compound  space group  theory  bulk modulus B<sub>0</sub> [GPa]
Cd<sub>3</sub>Hg<sub>2</sub>ZnTe<sub>6</sub>  #156  MACE-MPA-0 (machine-learned potential)  35
VIr<sub>4</sub>Pd<sub>3</sub>  #139  r2SCAN  279
Ga4B2As5Sb  P3m1  PBEsol  77
MgAu5Sn  P4/mmm  r2SCAN  105